First-principles data

Q: What does r2SCAN meta-GGA give for Pt2InGa3 (Pmc21)?
A: The resistivity times mean free path along worst axis is 18.8 ×10⁻¹⁶ Ω m².

Q: What does r2SCAN meta-GGA give for MnRuAs2 (Pmn21)?
A: The site moments (Mn) is 3.38 μB.

Task: estimate the r2SCAN+rVV10 result for C12H8CdN4O2 (P21/c).
Answer: hole mass (at 11° from [101]) 3.0 m_e, hole mass (along b) 4.6 m_e and hole mass (at 25° from [10−1]) 7.6 m_e

Task: estimate the r2SCAN+rVV10 result for Rb2CaPbBi2 (Ibam).
Answer: nearest neighbours (Ca–Bi) 3.21 Å, nearest neighbours (Pb–Bi) 3.30 Å and nearest neighbours (Rb–Bi) 3.79 Å

Task: estimate the r2SCAN meta-GGA result for Y4AsP3 (Cmmm).
Answer: interband ε2 (3 eV) 8.9 and interband ε2 (5 eV) 8.7

Task: estimate the r2SCAN meta-GGA result for CaIrAl (Pbcm).
Answer: mean Bader charge (Ca) 1.35 e, mean Bader charge (Ir) -3.04 e and mean Bader charge (Al) 1.69 e

Task: estimate the r2SCAN meta-GGA result for CaRh3P2 (C2/m).
Answer: states at the Fermi level per eV per atom of its element (Ca 3d) 0.16, states at the Fermi level per eV per atom of its element (Rh 4d) 0.41 and states at the Fermi level per eV per atom of its element (P 3p) 0.23

Task: estimate the r2SCAN meta-GGA result for Ti2CrIr5 (Pbam).
Answer: states at Fermi level with spin-orbit coupling 0.63 per eV per atom and cohesive energy with spin-orbit coupling 6.29 eV/atom